Computed values

1. 4H-SiC (space group P6₃mc), N-Be pair (N_C–Be_Si), 4H polytype, charge -1, on the Si site with 4 C at 1.89 to 1.90 Å and the C site with 4 Si at 1.88 to 1.90 Å, atom: Be with 3 C at 1.85 to 1.86 Å and 1 N at 2.09 Å, part of the defect: r2SCAN ΔSCF (remark: such values missed their lab check, which had only other elements) Be 1s BE shift referenced to the beryllium-on-silicon defect with charge -2 1.09 eV